Calculated properties

We ran r2SCAN+rVV10 on CsPtUSe3 in Cmcm, No. 63 and found that its formation energy from the elements is -1.25 eV atom⁻¹.
When AgBS4O14 in P21/c is calculated with r2SCAN, the formation energy from the elements is -1.33 eV atom⁻¹.
When MgNi6Ge6 in P6/mmm, No. 191 is calculated with r2SCAN, the formation energy from the elements is -0.21 eV atom⁻¹.
When BaIrGe2 in Cmcm, No. 63 is calculated with r2SCAN, the formation energy from the elements is -0.59 eV atom⁻¹.
When Sb(SO4)F3 in P2_12_12_1, No. 19 is calculated with r2SCAN+rVV10, the formation energy from the elements is -1.80 eV atom⁻¹.
We ran r2SCAN+U on LiMgMoCl6 in P-31c and found that its formation energy from the elements is -1.74 eV atom⁻¹.
When Ca2Rh3CuGe4 in P-4m2, No. 115 is calculated with r2SCAN, the formation energy from the elements is -0.64 eV atom⁻¹.
We ran r2SCAN on Na2SrV2O7 in R32, No. 155 and found that its formation energy from the elements is -2.63 eV atom⁻¹.
When CoI2·2H2O in P-1 is calculated with r2SCAN+U+rVV10, the formation energy from the elements is -0.82 eV atom⁻¹.
When K5AsS4F2 in Amm2, No. 38 is calculated with r2SCAN+rVV10, the formation energy from the elements is -1.62 eV atom⁻¹.
We ran r2SCAN on V12AuGe3 in Pmmm, No. 47 and found that its formation energy from the elements is -0.31 eV atom⁻¹.
When Rh5IrPt4 in P4/mmm is calculated with r2SCAN, the formation energy from the elements is -0.03 eV atom⁻¹.
When RbLiUTe3 in Cmcm is calculated with r2SCAN+rVV10, the formation energy from the elements is -1.18 eV atom⁻¹.
We ran r2SCAN on Au4BiSb in F-43m and found that its formation energy from the elements is 0.08 eV atom⁻¹.
When TlNpTaO6 in Imma, No. 74 is calculated with r2SCAN, the formation energy from the elements is -2.68 eV atom⁻¹.
We ran r2SCAN+rVV10 on Cs2KGaSb2 in Ibam, No. 72 and found that its formation energy from the elements is -0.58 eV atom⁻¹.
When Nd3Ir4Ge13 in Pm-3n is calculated with r2SCAN, the formation energy from the elements is -0.51 eV atom⁻¹.
We ran r2SCAN on V2Rh3 in Immm and found that its formation energy from the elements is -0.38 eV atom⁻¹.
When Sc2Ta in C2/m, No. 12 is calculated with r2SCAN, the formation energy from the elements is 0.12 eV atom⁻¹.
We ran r2SCAN+rVV10 on RaPuBr6 in R-3 and found that its formation energy from the elements is -1.88 eV atom⁻¹.
When Y2RhAu in Amm2 is calculated with r2SCAN, the formation energy from the elements is -0.89 eV atom⁻¹.
When Ce2OS2 in Pnma, No. 62 is calculated with r2SCAN, the formation energy from the elements is -2.91 eV atom⁻¹.
When Ba(IO3)2·H2O in C2/c, No. 15 is calculated with r2SCAN, the formation energy from the elements is -1.11 eV atom⁻¹. Measurements on it find a formation enthalpy of -1337 kJ/mol for Ba(IO3)2(H2O) (monoclinic, 298 K).
We ran r2SCAN+rVV10 on Cs2(OH)At in P2_1/m, No. 11 and found that its formation energy from the elements is -1.50 eV atom⁻¹.